ωB97X-D3(BJ) gives the gas-phase insertion reaction of SiF2 with Ti(CH3)Cl3 giving Ti(SiClF2)(CH3)Cl2 a Hirshfeld charge on the Ti in the product of 0.40 e and a Hirshfeld charge on the Si in the product of 0.36 e.